Computed values

| crystal | symmetry | case | functional | remark | result |
|---|---|---|---|---|---|
| silicon-assisted abstraction MoOF₄* + Si* → MoOF₃* + SiF* on Mo(110) precovered with 10.7 Si per nm² | - | 1.12 nm² cell | harmonic transition-state theory on optB88-vdW//rev-vdW-DF2 | the same calculation in rev-vdW-DF2 missed its lab check on clean surfaces' barriers; an adsorbed state may be short-lived; a lower path, on which other bonds change too, may exist; the barrier may be too low, as DFT didn't follow the whole path; DFT didn't follow the whole path; may be too fast, as any rise to the separated fragments isn't counted | log10 k_fwd (s⁻¹ per site, unit coverages) at 200 °C 6.5; log10 k_fwd (s⁻¹ per site, unit coverages) at 300 °C 7.5; log10 k_fwd (s⁻¹ per site, unit coverages) at 400 °C 8.2 |
| sapphire (aluminum oxide) | - | Ca(Al)-Cuᵢ pair, in its lowest form at each charge | HSE | the supercell may bias an open shell's anisotropy; not checked against measurements | minimum principal component of the elastic dipole tensor, charge state +1, Fermi level at the valence band maximum (positive for expansion) 31.0 eV; intermediate principal value of the elastic dipole tensor (positive = expansive) for charge state +1, Fermi level at the VBM 33.2 eV; P_max(q = +1, E_F = E_VBM), largest eigenvalue of the elastic dipole tensor (positive = expansion) 48.2 eV |
| gaseous AsMe2(tBu) | - | name: (tert-butyl)dimethylarsine | G0W0@ωB97X-D3(BJ)//ωB97X-D3(BJ) | not checked against measurements | negative of the energy of occupied level 14 relative to vacuum, counted from the highest, degenerate levels grouped 22.2 eV; negative of the energy of occupied level 15 relative to vacuum, counted from the highest, degenerate levels grouped 23.0 eV; negative of the energy of occupied level 16 relative to vacuum, counted from the highest, degenerate levels grouped 25.4 eV |
| product complex for the gas-phase ligand-exchange reaction In(CH₃)₃ + SiF₄ → In(CH₃)₂F + SiF₃CH₃ | - | singlet | PBE0-D3(BJ)//ωB97X-D3(BJ) | not checked against measurements | H(298 K) − ΣH(free reactants, 298 K) -39.5 kJ mol⁻¹ |
| Na₂Si₂O₅ glass | - | reaction Si-O + HF → Si-F + H-O of one molecule with one Si-O bond, lowest found in a search over such bonds | PBE0-D3(BJ) on r2SCAN+rVV10 geometries | the same calculation in r2SCAN+rVV10 missed its lab check on reaction energies; a learned potential made the glass; the search is unsure in glasses with a metal; the attacked bond doesn't fully break | overall reaction energy from the free gas molecule and guest-free glass to the product (negative if downhill) -1.34 eV |
| 4H-SiC | P63mc | O on C's site next to S on C's site, 4H polytype, charge +1, spin 1/2, on the hexagonal site of C and the hexagonal site of C, about C1 symmetry | PBEsol on HSE06 geometries | probably depends on the cell's size; sensitive to the k-mesh | total spin-up minus spin-down population of the C atoms 0.25 electrons; total spin-up minus spin-down population of the O atoms 0.02 electrons; total spin-up minus spin-down population of the S atoms 0.03 electrons; total spin-up minus spin-down population of the Si atoms 0.69 electrons |
| In-Ga-Zn oxide (amorphous, 1:1:4 metal atomic ratio) | - | Zn atom (bonded to 3 O and 1 H; to 4 O without the defect; 1.71 Å from the defect) at interstitial H (charge -1; as H on metal; nearest metals Zn at 1.6 Å, Zn at 1.7 Å, In at 2.9 Å, In at 2.9 Å and Zn at 3.0 Å) | r²SCAN | such values missed their lab check; a learned potential made the glass; usually not the lowest form at this charge | QCC C_Q for Zn-67 -19.8 MHz; EFG asymmetry parameter η 0.37 |
| wurtzite gallium(III) nitride | - | Fe(Ga)-Hᵢ pair, net spin 5 μB at charge +1 and 4 μB at charge 0, in a metastable form at charge +1 | HSE | such energies were too low in their lab check | vertical emission energy for radiative electron capture at charge state +1 0.88 eV; E_abs for electron photoemission to the conduction band from q = 0 (vertical) 2.81 eV; vertical transition energy for radiative hole capture, initial charge state 0 0.40 eV; vertical photoionisation energy for hole release from charge state +1 2.34 eV |
| amorphous In-Ga-O with In:Ga = 1:2 | - | In atom (with a share of the trapped electrons; neighbours O at 2.18, 2.21, 2.25 and 2.56 Å; nearest metal In at 3.06 Å; 3.71 Å from the defect) at interstitial H (charge -1; as a hydroxyl; nearest metals Ga at 2.4 Å, In at 2.8 Å, Ga at 2.9 Å, Ga at 3.1 Å and Ga at 3.4 Å) | r²SCAN | such values missed their lab check, which had only other elements; a learned potential made the glass; metals trap two of the electrons, and in HSE06 such forms are almost never as stable as charge +1 | ¹¹⁵In nuclear quadrupole coupling constant (C_Q) -316 MHz; EFG asymmetry parameter η 0.55 |
| Al₂O₃/GaN(0001) interface | - | Ga atom (bonded to 3 N at 1.91 to 1.93 Å and 1 F at 1.91 Å; bonded to the added F; 1.1 Å into the GaN from the interface at the Ga face (0001) of GaN) at an O vacancy with added 2 F (charge 0; 0.7 Å into the amorphous Al2O3 from the interface at the Ga face (0001) of GaN) in a stack | HSE06 ΔSCF | atoms' shifts narrowly missed their lab check; one small model of the interface; the glass has partly ordered | Ga 2p CLS vs. the mean BE in the defect-free GaN interior 0.56 eV |
| interstitial H near the interface of amorphous SiO2 on monolayer MoS2 | - | 0.4 Å into the monolayer MoS2 from interface 1, bonded to 1 O at charge +1, bonded to 1 S at charge -1 | HSE06+D3(BJ) | one site in one model | spin-only total magnetic moment of the supercell, charge state -1 0.00 μB; length of the shortest bond formed by the H atom, with S, charge state -1 1.389 Å; intrinsic atomic orbital (IAO) partial charge of H in charge state -1 0.03 e |
| Cu2O | Pn-3m | interstitial Mn | DD-RSH-CAM | this charge state isn't settled | nearest-neighbor Mn-O distance (charge state +3) 1.95 Å; nearest-neighbor Mn-O distance (charge state +2) 2.12 Å |
| aqueous [Au(C₃H₄N₂)₂(H₂O)₂]³⁺ ion | - | square planar, singlet, ligand bound by 2 ring N, protonated at ring N ×2; ligand, in any protonation state: imidazole | ωB97M-V/SMD//B3LYP-D4 with no outer waters | - | intrinsic atomic orbital (IAO) charge of the Au atom 1.49 e; mean intrinsic atomic orbital charge per imidazole ligand 0.49 e; average H2O ligand charge (IAO) 0.26 e; intrinsic atomic orbital (IAO) charge of the most positive hydrogen 0.472 e |
| In-Ga-Zn oxide (amorphous, 3:1:2 metal atomic ratio) | - | Zn atom (neighbours O at 1.95, 1.96 and 1.96 Å; nearest metal Ga at 2.89 Å; 1.72 Å from the defect) at an O vacancy with one H 3.6 Å away (charge 0; as H on metal; the missing O was bonded to 3 In and 1 Ga; the metals nearest to the vacant site are Zn at 1.7 Å, Ga at 1.8 Å, In at 2.5 Å, Zn at 2.9 Å and Zn at 3.5 Å) | r²SCAN | not checked against measurements; a learned potential made the glass; the isotropic part lacks core polarization; this form is never the stable one in HSE06 | a_iso(⁶⁷Zn) 159 MHz; ⁶⁷Zn HFC tensor principal value of least magnitude 151 MHz; ⁶⁷Zn hyperfine principal value (intermediate in magnitude) 151 MHz; ⁶⁷Zn HFC tensor principal value of greatest magnitude 176 MHz |
| Sn diffusion in bulk fcc Rh | - | - | r²SCAN | this method missed its lab check | energy of Sn in the substitutional position above its ground-state configuration there 0.00 eV; substitutional tin–rhodium vacancy pair energy relative to the most stable tin state there 1.50 eV |
| zircon-type ZrSiO₄ | - | P(Si)-V(Zr) pair, charge -1, atom: Zr with 7 O at 2.08 to 2.22 Å, 3.5 Å from the defect | r²SCAN | - | QTAIM atomic charge of Zr in the ground state 2.75 e; shift in the QTAIM atomic charge of Zr from its value in the defect-free crystal 0.00 e |
| otherwise H-saturated Ge(001)(2×1) | - | reaction Si2Cl6(g) → SiCl3* + SiCl3* (dissociative adsorption) at the two atoms of one dimer (bare Ge and bare Ge), 2.56 nm² cell | HSE06-D3(BJ)//r2SCAN+rVV10 | not checked against measurements | adsorption energy before reaction (negative if bound) -0.85 eV |
| gas-phase dissociative electron attachment e⁻ + SbH(NEtMe)2 → SbH(NEtMe) + NEtMe⁻ | - | - | r2SCAN-D4//ωB97X-D3(BJ) | not checked against measurements | 0 K thermochemical threshold energy 1.35 eV |
| zinc-blende gallium(III) arsenide | - | S(As)-V(Ga) pair, charge 0, spin 1, about Cs symmetry, nucleus: Ga with 4 As at 2.46 to 2.48 Å, 4.5 Å from the atom with the most spin, mean of 2 alike | HSE | the ground state is unsure; the isotropic part lacks core polarization | principal value of A(⁶⁹Ga) closest to zero 9.64 MHz; intermediate-magnitude principal value of the ⁶⁹Ga hyperfine tensor 10.7 MHz; largest-magnitude principal value of the ⁶⁹Ga hyperfine tensor 25.3 MHz |
| In-Ga-Zn oxide (amorphous, 1:4:1 metal atomic ratio) | - | O atom (neighbours Ga at 1.83 Å (which has 4 O), Ga at 1.92 Å (5 O), Ga at 1.94 Å (5 O)), defect-free, quenched sample 3, 1 eV broadening, energy scale calibrated to ZnO's measured peak | r2SCAN with half a core hole | not checked against measurements; a learned potential made the glass | oxygen K-edge photoabsorption cross section at peak 1 of 4 1.26 Mb; O K-edge XAS peak cross-section (peak 2 of 4) 0.99 Mb; σ_abs at the 3rd of 4 O K-edge peaks 0.70 Mb; O K-edge NEXAFS peak height (absolute cross section, 4th of 4 peaks) 0.66 Mb |
| carbon | Fd3̄m, #227 | substitutional vanadium impurity, charge -1, spin 1, about Td symmetry, nucleus: V with 12 C at 1.82 to 2.57 Å, part of the defect and with the most spin | HSE | - | net spin within the atom's Voronoi cell 1.691 electrons; s-projected spin magnetization within the atom's PAW sphere 0.017 electrons; p-orbital spin population in the atom's PAW sphere 0.003 electrons; integrated d spin density inside the atomic PAW sphere 1.738 electrons |
| reaction Ru(Me-amd)2(CO)2* → Ru(Me-amd)2(CO)* + CO* on Al-terminated RuAl(100) precovered with 22.3 Ru per nm² | - | 1.61 nm² cell, Me-amd: N,N'-dimethylacetamidinate | harmonic transition-state theory on RPBE//rev-vdW-DF2 | the program warned about an electronic state; the search may have missed a lower arrangement of the layer; may be too fast, as any rise to the separated fragments isn't counted | log10 γ at 300 °C, γ = reaction probability per gas-surface collision 0.0 |
| In-Ga-Zn oxide (amorphous, 1:3:6 metal atomic ratio) | - | Ga atom (bonded to 4 O; 3.57 Å from the defect) at an O vacancy holding one H (charge +1; as H on metal; the missing O was bonded to 1 Ga and 3 Zn; nearest metals Zn at 1.8 Å, Zn at 1.8 Å, Zn at 2.7 Å, Zn at 2.9 Å and Ga at 2.9 Å) | r²SCAN | not checked against measurements; a learned potential made the glass; includes a lasting rearrangement of the glass; without the cell's charged background, about 0.2 eV higher per unit of positive charge; with the core hole its sign may differ | initial-state ΔBE(Ga 1s) vs. the Ga mean in the defect-free film 0.18 eV; initial-state Ga 1s core-level shift (CLS) from the same atom's binding energy in the pristine structure -0.01 eV |
| a Ga vacancy near the interface of SiO2 on the polar faces of Al0.25Ga0.75N | - | 5.8 Å into the Al0.25Ga0.75N from interface 1, the metal face, (0001), of Al0.25Ga0.75N against SiO2, at a site bonded to 4 N | r²SCAN | one site in one model; not converged with the cell's size; an unsure charge correction; the same calculation in HSE06 missed its lab check | (-1/-2) charge transition level above the VBM of Al₀.₂₅Ga₀.₇₅N 1.19 eV; (-2/-3) charge transition level above the VBM of Al₀.₂₅Ga₀.₇₅N 1.64 eV |
| thermal ALD of ScSi on Sc/Si-terminated ScSi(010) (axes c < a < b) from Sc(acac)3, then SiH3Cl | - | doses: 10 Pa for 2 s then 100 Pa for 10 s, with 5 s purges, acac: acetylacetonate | a mean-field microkinetic model on rev-vdW-DF2 (worse than guessing on published processes) | this model missed its lab check; the model has no silicide that is richer in Si; the precursor already loosens a ligand as it lands; the model has no sink for the precursor's carbon, so any that stays limits growth; no growth of ScSi, with solid C favoured; that may be false, as this functional puts deposition too far uphill | net growth per cycle (GPC) of Sc at 300 °C 0.00 atoms/nm² |
| amorphous In-Ga-Zn oxide (In:Ga:Zn = 10:1:1) | - | In atom (neighbours O at 2.08, 2.12, 2.13, 2.16 and 2.19 Å; nearest metal In at 3.07 Å; 2.2 Å from the defect) at an O vacancy (charge +1; the missing O was bonded to 2 In and 1 Ga; nearest metals In at 1.8 Å, In at 2.2 Å, Ga at 2.8 Å, In at 3.2 Å and In at 3.5 Å) | LAK on r2SCAN geometries | a learned potential made the glass; it may ionize in a larger cell; this form is never the stable one in HSE06 | s-projected atomic spin population (PAW sphere) 0.003 electrons; p-orbital spin population in the atom's PAW sphere 0.005 electrons; on-site d spin population (PAW sphere) 0.006 electrons |
| wet-etch scission of the Si-O bond in the silicon oxynitride cluster Si(NH₂)₃-OSiH₃ by 2 × HF | - | 3 further explicit waters, etchant at 1 mol/L, its parts already together, associative path | ωB97M-V/SMD//B3LYP-D4 | this method missed its lab check | free energy of adduct intermediate IM3 with respect to the isolated reactants at 25 °C -112.5 kJ mol⁻¹; fourth transition-state free energy with respect to infinitely separated reactants (silicon–oxygen bond cleavage, 25 °C) -36.6 kJ mol⁻¹; Gibbs free energy change from the separated reactants to the product complex at 25 °C -88.9 kJ mol⁻¹ |
| bimolecular gas-phase exchange SiH(CH₃)₃ + SiCl(CH₃)₃ → SiHCl(CH₃)₂ + Si(CH₃)₄ | - | - | PW6B95-D3(BJ)//ωB97X-D3(BJ) | not checked against measurements | ΔH_rxn at 298 K 6.3 kJ mol⁻¹ |
| monoclinic hafnia | - | Al(Hf)-V(O) pair, on the O site with 4 Hf neighbours at a mean 2.20 Å, net spin 1 μB at charge 0 and 0 μB at charge -1, in a metastable form at charge 0 | HISS | such barriers missed their lab check, and real ones can be far lower | ΔE_b for electron capture, q = 0 (classical, from potential energy curves along the configuration coordinate) 0.13 eV; Marcus barrier for electron capture in charge state 0 0.12 eV |
| transition state of the gas-phase abstraction Sc(Me-amd)Cp2 + CH3 → Sc(CH3NC(CH2)NCH3)Cp2 + CH4 | - | doublet path; Me-amd: N,N'-dimethylacetamidinate | ωB97X-D3(BJ) | - | d(C–H) of the breaking bond 1.30 Å; C–H Mayer BO (bond being broken) 0.55; C···H separation in the nascent bond 1.39 Å; MBO of the forming C–H bond 0.50 |
| B diffusion along the (21-31) twin boundary in hcp Ru | - | - | GGA-PBEsol | the same calculation in r2SCAN missed its lab check | energy of B in the substitutional position above its ground-state configuration there 1.34 eV; relative energy of interstitial B, referenced to the most stable B state there 0.00 eV |
| GaN in the NaCl (B1) structure containing 16.7% magnesium and 16.7% tin on the metal sites | - | stress-free, one quasi-random Ga32Mg8Sn8N48 cell | GGA-PBEsol | the same calculation in r2SCAN+rVV10 missed its lab check | E − E_wz 532.2 meV per formula unit |